crystal  system  theory  Se–Zr nearest-neighbour bond length for charge 0 [Å]  Se off-site displacement, q = 0 [Å]  Se–Zr nearest-neighbour bond length for charge -2 [Å]  Se off-site displacement, q = -2 [Å]
monoclinic ZrO$_2$  Se dopant on an O site, Wyckoff 4e, neighbour shell 3 × Zr + 1 × O, d$_{avg}$ = 2.21 Å  DD-RSH-CAM  2.49  0.91  2.48  1.16